Calculated properties

Compound  Space group  Case  Functional  Work function [eV]
Au$_4$Al$_3$ (112)  I4/mmm  -  r2SCAN  4.7
WSi  P4/mmm  (110) surface  r2SCAN  4.6
BaMgSi  P4/nmm  (001) surface  PBEsol  1.7
FeB (410)  Pnma  -  r2SCAN  5.0
MgTiPt2  I4/mmm  (100) surface  r2SCAN  4.4
MnFe$_4$Ga (01$\bar{2}$)  P$\bar{1}$  -  r2SCAN  4.0
Zr$_4$BN (001)  P$\bar{4}$m2  -  r2SCAN  3.2
Ru$_2$RhGe$_3$ (011)  P2$_1$2$_1$2$_1$  -  r2SCAN  5.0
RbLa$_4$InSb$_2$Te$_2$ (0001)  R$\bar{3}$m  -  r2SCAN+rVV10  1.1
Mo$_2$ReAl (221)  Fm$\bar{3}$m  -  r2SCAN  4.5
Ti$_{27}$S$_{52}$ (001)  C2  -  r2SCAN+rVV10  5.7
Pd$_{16}$B$_3$ (100)  C2/c  -  r2SCAN  4.8
AgNi4O8  I4/m  (100) surface  r2SCAN  6.2
LaGeBi$_2$ (001)  Pmma  -  optB86b-vdW  4.6
TiReB3  Cmcm  (111) surface  PBEsol  4.6
Er$_4$Mg$_3$Si$_2$ (10$\bar{2}$)  P2/m  -  r2SCAN  3.1